Calculated properties

CsCuSe (space group P63/mmc) by BEEF-vdW -> elastic stiffness constant C33 48.01 GPa, elastic stiffness constant C44 13.43 GPa, polycrystalline Poisson's ratio ν (Hill average) 0.235, longitudinal sound velocity v_l (polycrystalline) 3.261 km/s, v_t (polycrystal) 1.920 km/s, Debye temperature from elastic wave velocities 203.1 K
CuZn5 (space group Cmmm) by MACE-MPA-0 (machine-learned potential) -> Voigt–Reuss–Hill shear modulus 23.40 GPa, isotropic Young's modulus in the Voigt–Reuss–Hill (VRH) scheme 63.59 GPa, polycrystalline Poisson's ratio ν (Hill average) 0.359, longitudinal sound velocity v_l (polycrystalline) 3.720 km/s, v_t (polycrystal) 1.745 km/s, Debye temperature from elastic wave velocities 242.3 K
HgCu5 (space group P4/mmm) by DFT (LDA) -> V/N 12.1 Å^3/atom
Pt3CoCu6Al2 (space group Cm) by optPBE-vdW -> DOS within ~0.4 eV of E_F 0.497 states/eV per atom, spin polarization near the Fermi level -40.75 %, max. atomic spin moment m_s 1.475 μB
MnPd5As (space group P4/mmm), (001)-plane biaxial strain: -1% by PBEsol+DMFT (remark: not the ground state) -> calculated E_g 0.00 eV
GaSbSe3 (space group Cc) by DFT (LDA) (remark: doubtful) -> harmonic mean of the directional hole effective masses 0.938 m_e
carbon dioxide (CO2) (space group Cc) by evGW0@r²SCAN -> calculated direct band gap 11.34 eV
ZnPo (space group P63mc), +3% biaxial strain in the (0001) plane, other dimensions held by r²SCAN+SOC (remark: doubtful: the gap is so narrow that the bands may be crossed or inverted) -> calculated direct band gap 0.022 eV
In2Al5As6Sb (space group R3m) by DFT (r2SCAN) (remark: doubtful: the gap is so narrow that the bands may be crossed or inverted) -> calculated E_g 0.14 eV
HgMnTe2 (space group P3m1) by DFT (PBEsol) (remark: not the ground state) -> calculated E_g 0.00 eV
Ag2SiSe3 (space group Cc), under an applied pressure of 6 GPa by hybrid DFT (HSE06) -> calculated direct band gap 2.378 eV
LiCdSeH (space group R-3m) by DFT (r2SCAN) -> heat of formation -0.56 eV/atom
Zn4Cd6SeSTe8 (space group P1), (001)-plane biaxial strain: -1% by DFT (r2SCAN) -> calculated E_g 1.22 eV
C10H15N3S8 (space group P1) by SevenNet-0+D3(BJ) (machine-learned potential) -> V/N 11.2 Å^3/atom
beta-vanadium pentoxide by r²SCAN+D3(BJ) (remark: doubtful) -> electron effective mass 1.09 m_e
ScBN2 (space group P3m1) by PBEsol+SOC -> harmonic mean of the directional hole effective masses 0.973 m_e
SbAlCl6 (space group C2/m), (010)-plane biaxial strain: -1% by CHGNet 0.3.0+D3(BJ) (machine-learned potential) -> V/N 27.5 Å^3/atom
Sc3UCo6Ge2 (space group P3m1), (0001)-plane biaxial strain: +3% by DFT (r2SCAN) -> lattice constant a 5.199 Å, c-axis length 7.402 Å, ρ 8.354 g/cm³, avg. NN distance r_NN 2.484 Å, min. Co–1NN distance 2.371 Å, longest center-to-vertex distance in the Co coordination polyhedron 3.005 Å
indium oxide (In2O3) (space group Pbca) by hybrid DFT (HSE06) -> calculated direct band gap 2.619 eV; vs measured: In2O3 (cubic, Ia-3): band gap 2.8 eV (direct)
Fe2Co5 (space group R-3m), constrained to the Ru2Co5 lattice by DFT (r2SCAN) -> magnetization M 2.15 Bohr magnetons per atom
TiFe2Ga (space group Fm-3m) by DFT (r2SCAN) (remark: doubtful: the cell is unstable against strain in DFT) -> elastic stiffness constant C11 28.66 GPa, elastic stiffness constant C12 171.6 GPa, elastic stiffness constant C44 28.69 GPa
Ag2TiCl6 (space group R-3) by r²SCAN+D3(BJ) -> V/N 22.5 Å^3/atom
WTlF6 (space group R-3) by MS-B86bl -> DOS within ~0.2 eV of E_F 2.024 states/eV per atom
Ta3NbO10 (space group Cm), at 8 GPa by hybrid DFT (HSE06) (remark: doubtful: the cell's symmetry or starting geometry may have kept it from a lower structure) -> calculated E_g 4.00 eV